r2SCAN predicts that N on O's site next to Sc on Hf's site in HfO2 [Pca21] (in its lowest form at each charge) (remark: the supercell may bias an open shell's anisotropy; not checked against measurements) has a minimum eigenvalue of the elastic dipole tensor P(q = +3), electron chemical potential at the VBM (positive for a defect that expands the host) of 2.6 eV, a second-largest principal value of the elastic dipole tensor P_ij at q = +3 with the Fermi level at the valence band edge (positive sign for expansion) of 10.1 eV and a largest elastic dipole eigenvalue at charge +3, Fermi energy at the valence-band maximum (positive if the lattice expands) of 16.6 eV.
r2SCAN predicts that N on O's site next to Zr on In's site in bixbyite In2O3 [Ia-3] (in its lowest form at each charge) (remark: the pair may not be bound; not checked against measurements) has a minimum eigenvalue of the elastic dipole tensor P(q = +2), electron chemical potential at the VBM (positive for a defect that expands the host) of 0.9 eV, a second-largest principal value of the elastic dipole tensor P_ij at q = +2 with the Fermi level at the valence band edge (positive sign for expansion) of 4.8 eV and a largest elastic dipole eigenvalue at charge +2, Fermi energy at the valence-band maximum (positive if the lattice expands) of 9.1 eV.
r2SCAN gives an iron substitutional on gallium adjacent to a tin substitutional on gallium in GaN (in its lowest form at each charge) (remark: not checked against measurements) a minimum eigenvalue of the elastic dipole tensor P(q = +1), electron chemical potential at the VBM (positive for a defect that expands the host) of 7.2 eV, a second-largest principal value of the elastic dipole tensor P_ij at q = +1 with the Fermi level at the valence band edge (positive sign for expansion) of 11.1 eV and a largest elastic dipole eigenvalue at charge +1, Fermi energy at the valence-band maximum (positive if the lattice expands) of 11.1 eV.
r2SCAN gives an arsenic substitutional on silicon adjacent to a phosphorus substitutional on silicon in 4H-SiC (in its lowest form at each charge) (remark: the pair may not be bound; not checked against measurements) a minimum eigenvalue of the elastic dipole tensor P(q = +2), electron chemical potential at the VBM (positive for a defect that expands the host) of -5.7 eV, a second-largest principal value of the elastic dipole tensor P_ij at q = +2 with the Fermi level at the valence band edge (positive sign for expansion) of 2.6 eV and a largest elastic dipole eigenvalue at charge +2, Fermi energy at the valence-band maximum (positive if the lattice expands) of 2.9 eV.
r2SCAN gives a gallium substitutional on aluminum adjacent to a silicon substitutional on aluminum in α-Al2O3 [R-3c] (in its lowest form at each charge) (remark: not checked against measurements) a minimum eigenvalue of the elastic dipole tensor P(q = +1), electron chemical potential at the VBM (positive for a defect that expands the host) of -2.4 eV, a second-largest principal value of the elastic dipole tensor P_ij at q = +1 with the Fermi level at the valence band edge (positive sign for expansion) of -1.8 eV and a largest elastic dipole eigenvalue at charge +1, Fermi energy at the valence-band maximum (positive if the lattice expands) of 5.8 eV.
r2SCAN predicts that an aluminum substitutional on silicon adjacent to hydrogen at an interstitial site in quartz (SiO2) [P3221] (in its lowest form at each charge) (remark: not checked against measurements) has a lowest principal elastic dipole moment at charge 0 (positive sign: defect expands the lattice) of 1.0 eV, an intermediate eigenvalue of the elastic dipole tensor in charge state 0 (positive for lattice expansion) of 2.1 eV and a largest principal value of the elastic dipole tensor in charge state 0 (positive for lattice expansion) of 4.4 eV.
r2SCAN predicts that sulfur at a substitutional site adjacent to antimony at a substitutional site in Si (in its lowest form at each charge) has a lowest principal elastic dipole moment at charge 0 (positive sign: defect expands the lattice) of 2.8 eV, an intermediate eigenvalue of the elastic dipole tensor in charge state 0 (positive for lattice expansion) of 2.8 eV and a largest principal value of the elastic dipole tensor in charge state 0 (positive for lattice expansion) of 12.4 eV.
HSE06 predicts that Y on Zr's site next to a vacancy of O in monoclinic ZrO2 [P21/c] (in its lowest form at each charge) (remark: the supercell may bias an open shell's anisotropy; not checked against measurements) has a lowest principal elastic dipole moment at charge 0 (positive sign: defect expands the lattice) of 3.4 eV, an intermediate eigenvalue of the elastic dipole tensor in charge state 0 (positive for lattice expansion) of 4.0 eV and a largest principal value of the elastic dipole tensor in charge state 0 (positive for lattice expansion) of 7.6 eV.
HSEsol predicts that a nitrogen-on-oxygen antisite defect adjacent to hydrogen at an interstitial site in sinoite (Si2N2O) (in its lowest form at each charge) (remark: the supercell may bias an open shell's anisotropy; not checked against measurements) has a minimum eigenvalue of the elastic dipole tensor P(q = +1), electron chemical potential at the VBM (positive for a defect that expands the host) of -2.2 eV, a second-largest principal value of the elastic dipole tensor P_ij at q = +1 with the Fermi level at the valence band edge (positive sign for expansion) of -1.4 eV and a largest elastic dipole eigenvalue at charge +1, Fermi energy at the valence-band maximum (positive if the lattice expands) of -0.1 eV.
DD-r2SCAN predicts that Al on Si's site next to interstitial H in ZrSiO4 [I41/amd] (in its lowest form at each charge) (remark: not checked against measurements) has a lowest principal elastic dipole moment at charge 0 (positive sign: defect expands the lattice) of 4.0 eV, an intermediate eigenvalue of the elastic dipole tensor in charge state 0 (positive for lattice expansion) of 9.6 eV and a largest principal value of the elastic dipole tensor in charge state 0 (positive for lattice expansion) of 13.0 eV.
r2SCAN gives germanium at an interstitial site in GaP (in the lowest form on its migration path) (remark: a rival form or path lies close; not checked against measurements) a lowest principal elastic dipole moment at charge 0 (positive sign: defect expands the lattice) of 6.6 eV, an intermediate eigenvalue of the elastic dipole tensor in charge state 0 (positive for lattice expansion) of 13.1 eV and a largest principal value of the elastic dipole tensor in charge state 0 (positive for lattice expansion) of 24.1 eV.
r2SCAN gives a technetium substitutional on tin in rutile SnO2 [P42/mnm] (in its lowest form at each charge) (remark: the supercell may bias an open shell's anisotropy; not checked against measurements) a lowest principal elastic dipole moment at charge 0 (positive sign: defect expands the lattice) of -3.4 eV, an intermediate eigenvalue of the elastic dipole tensor in charge state 0 (positive for lattice expansion) of -3.4 eV and a largest principal value of the elastic dipole tensor in charge state 0 (positive for lattice expansion) of -3.0 eV.
r2SCAN predicts that a zirconium substitutional on tantalum adjacent to a vacancy on the tantalum sublattice in rock salt TaC [Fm-3m] (in the lowest form on its migration path) (remark: a rival form or path lies close; not checked against measurements) has a lowest eigenvalue of the elastic dipole tensor (positive for lattice expansion) of 1.0 eV, an intermediate eigenvalue of the elastic dipole tensor (positive for lattice expansion) of 2.1 eV and a P_1 (elastic dipole principal values ordered P_1 ≥ P_2 ≥ P_3, positive for dilatation of the crystal) of 2.1 eV.
r2SCAN predicts that indium at a substitutional site adjacent to fluorine at an interstitial site in Ge (in its lowest form at each charge) (remark: the pair may not be bound) has a minimum eigenvalue of the elastic dipole tensor P(q = -2), electron chemical potential at the VBM (positive for a defect that expands the host) of 7.5 eV, a second-largest principal value of the elastic dipole tensor P_ij at q = -2 with the Fermi level at the valence band edge (positive sign for expansion) of 9.3 eV and a largest elastic dipole eigenvalue at charge -2, Fermi energy at the valence-band maximum (positive if the lattice expands) of 9.3 eV.
r2SCAN predicts that a tellurium substitutional on arsenic adjacent to a vacancy on the gallium sublattice in CuAu-I ordered In0.5Ga0.5As [P-4m2] (an ordered alloy, in its lowest form at each charge) (remark: not checked against measurements) has a minimum eigenvalue of the elastic dipole tensor P(q = -2), electron chemical potential at the VBM (positive for a defect that expands the host) of -2.7 eV, a second-largest principal value of the elastic dipole tensor P_ij at q = -2 with the Fermi level at the valence band edge (positive sign for expansion) of -2.4 eV and a largest elastic dipole eigenvalue at charge -2, Fermi energy at the valence-band maximum (positive if the lattice expands) of 0.6 eV.
HSE06 predicts that a beryllium substitutional on boron adjacent to hydrogen at an interstitial site in cubic BAs (in its lowest form at each charge) (remark: the pair may not be bound; not checked against measurements) has a minimum eigenvalue of the elastic dipole tensor P(q = -2), electron chemical potential at the VBM (positive for a defect that expands the host) of 7.8 eV, a second-largest principal value of the elastic dipole tensor P_ij at q = -2 with the Fermi level at the valence band edge (positive sign for expansion) of 8.9 eV and a largest elastic dipole eigenvalue at charge -2, Fermi energy at the valence-band maximum (positive if the lattice expands) of 15.7 eV.